Calculated properties

5-layer stack of BN in Ab Ca Ab Bc Ca stacking, stacking listed bottom to top, anions in uppercase
functional: r²SCAN+rVV10
remark: not checked against measurements
interlayer binding energy per van der Waals gap: 21.53 meV/Å^2